Calculated properties

Calculations on MoS2 (2H, freestanding monolayer, 2% biaxial tension) with F in place of one S atom with r²SCAN+rVV10 (remark: a lower bound, as the guest's own compounds aren't counted; not checked against measurements) yield an E_form of the neutral defect, Mo-rich, F reference: F2 gas of -1.96 eV and an E_form of the neutral defect, S-rich, F reference: F2 gas of -0.59 eV. Calculations on Si3H8* → SiH3SiH2SiH2* + H*, Ni/Si-terminated NiSi(111), 0.6 iPr-dad nm⁻² precoverage (1.54 nm² cell, iPr-dad: 1,4-diisopropyl-1,4-diazabutadiene) with RPBE//rev-vdW-DF2 (remark: getting through the layer probably has a higher barrier; no saddle, as the path falls straight to the products) yield a maximum energy along the proposed path relative to the separately adsorbed products of 1.17 eV and a peak energy of the proposed reaction pathway with respect to the gaseous reactant of 0.50 eV.